formula	symmetry	case	measured	theory	result
Mg2GeSe4	I-42m	-	Mg2GeSe4 (orthorhombic, Pnma): band gap = 2.02 eV (single crystal)	HSE06	calculated least direct gap 3.21 eV
tetragonal AgCuCdSiSe4	I-4	-	-	r²SCAN	magnetic moment 0.00 μB/atom
tetragonal Cu2ZnSiTe4	I-4	(110)-oriented surface	-	r²SCAN	surface energy 0.49 J/m2
orthorhombic Bi2ZnB2O7	Pba2	-	-	r²SCAN	formation energy -1.94 eV/atom
rhombohedral ordered ScTe0.5Se0.5	R3m	-	-	r2SCAN, Reuss's bound at 300 K	Reuss bulk modulus at 300 K by r2SCAN 73.6 GPa
rhombohedral La6NbO12 (lanthanum niobium oxide)	R-3	-	-	r2SCAN+rVV10	largest atomic moment 0.15 μB; magnetisation 0.04 T; size of the spin polarisation at Fermi level 100 %; lead of parallel spins over the best other order 11 meV per magnetic atom
monoclinic SiS2	P2_1/c	-	-	r2SCAN+rVV10	bulk modulus 16 GPa
Lu15ScV16O64	I-4m2	-	-	r²SCAN	formation energy -3.24 eV/atom